With r²SCAN+rVV10, we obtain for a neutral copper interstitial in CdZn5S5Se [R3] (24 atoms per supercell) (remark: doubtful) a net spin moment of the cell of 0.333 μB and a largest spin moment on one atom of 0.052 μB.